{"formula": "SrHf4N6", "sg": "Cmcm", "xc": "r2SCAN meta-GGA", "Bader partial charge averaged over Sr sites [e]": 1.48, "Bader partial charge averaged over Hf sites [e]": 2.36, "Bader partial charge averaged over N sites [e]": -1.82}
{"formula": "tetragonal Zn8Pt4Sr", "sg": "No. 139", "xc": "r2SCAN meta-GGA", "real relative permittivity (n² − k²) at 633 nm": -12, "imaginary part of the dielectric constant at a wavelength of 633 nm": 8.7}
{"formula": "CaIn4SnS8", "sg": "R3m", "xc": "r²SCAN+rVV10", "mean atomic volume [Å3/atom]": 25}
{"formula": "orthorhombic LuGdO3", "sg": "No. 62", "xc": "r2SCAN meta-GGA", "shear modulus of elasticity [GPa]": 74.0, "E-modulus [GPa]": 192, "Poisson's ratio": 0.30, "mass per unit volume [g/cm³]": 9.19, "bulk modulus [GPa]": 157, "universal anisotropy index (5G_V/GR + KV/KR − 6)": 0.22}
{"formula": "orthorhombic barium uranate(IV)", "sg": "No. 74", "xc": "r²SCAN+U shifted to the HSE06 gap", "theoretical absorption edge offset above Eg [eV]": 0.36, "direct absorption onset at α = 10 μm⁻¹ [eV]": 4.29, "optical absorption coefficient for vertical transitions at a wavelength of 589 nm [per μm]": 0.00, "photovoltaic efficiency limit of a 0.5 μm film from direct optical transitions [%]": 3.5}
{"formula": "MgSiO3 post-perovskite", "sg": "Cmcm", "xc": "HSE06 hybrid DFT", "theoretical bandgap [eV]": 7.0, "expt.": "MgSiO3 (enstatite, Pbca): band gap = 8.8 eV (300 K, normal-incidence specular reflectance)"}
{"formula": "monoclinic MnSrRbI5", "sg": "No. 15", "xc": "r²SCAN+U+rVV10", "magnetization M [μ_B/atom]": 0.0}
{"formula": "hexagonal Pd2La2SiP", "sg": "No. 187", "xc": "r2SCAN meta-GGA", "E_form [eV atom⁻¹]": -1.2}